Crystal, Symmetry, Method, Result
Sr2Pd2Zn3, #12, r2SCAN meta-GGA, "lightness (L*) 81; CIE 1976 a* coordinate 0.00; CIELAB b* (+ yellow, − blue) 16; chroma C* 16"
Rb3CeSb2Te6, #12, r²SCAN+rVV10, effective mass of electrons 4.30 m0
Y4In2CN, #164, r2SCAN meta-GGA, mean net atomic charge of Y from Bader analysis 1.69 e; mean net atomic charge of In from Bader analysis -1.21 e; mean net atomic charge of C from Bader analysis -2.29 e; mean net atomic charge of N from Bader analysis -2.06 e
CoMn2O6, Cmce, r²SCAN+U+rVV10, average volume per atom 10 Å³/atom
Li2HgGa2Cl6, #2, r²SCAN+rVV10, formation energy -1.4 eV atom⁻¹
NbMnIr6, #187, r2SCAN meta-GGA, absolute value of the nuclear quadrupole coupling constant of manganese 7.39 MHz; highest ν_NQR(Mn) 2.17 MHz
NaCaP3O9, P-1, r2SCAN meta-GGA, C45 5.4 GPa; C46 7.3 GPa; C56 -0.7 GPa
Cs2CuH3, #194, HSE06 hybrid DFT, calculated band gap 2.9 eV
Nb4WGe3, #140, r2SCAN meta-GGA, formation energy -0.4 eV atom⁻¹
CsKNi(CN)4, #15, r2SCAN meta-GGA, r2SCAN gap without SOC 3.40 eV
CaHf15O31, P1, r2SCAN meta-GGA, effective mass of electrons 3.50 m0
Cr2AsSe, P-6m2, r2SCAN meta-GGA, Cr-3d N(EF) per eV per Cr atom 0.25; As-4s N(EF) per eV per As atom 0.033; As-4p N(EF) per eV per As atom 0.11; Se-4p N(EF) per eV per Se atom 0.16
Na3Li3Cr2F12, Ia-3d, r²SCAN+U, magnetization 0.30 T
Mg3NiO4, #65, r²SCAN+U shifted to the HSE06 gap, photon energy hν at the 1 per micron onset of direct absorption 5.45 eV; calculated E_onset − Eg 0.18 eV; photon energy hν at the 10 per micron onset of direct absorption 5.86 eV; direct-transition absorption coefficient α(589 nm) 0.00 per μm; ideal PCE at 0.5 μm absorber thickness (direct transitions only) 0.0 %
K2VO2(PO4), P21/c, r2SCAN meta-GGA, Vzz(V) -6.63 ×10²¹ V/m²; η of the EFG at V 0.33; absolute value of the nuclear quadrupole coupling constant of vanadium 8.34 MHz; highest ν_NQR(V) 1.77 MHz; Vzz(P) -3.52 ×10²¹ V/m²; η of the EFG at P 0.35
AgBi2PtO6, #146, r2SCAN meta-GGA, imaginary part of the interband dielectric function at 3 eV 4.3; imaginary part of the interband dielectric function at 5 eV 5.8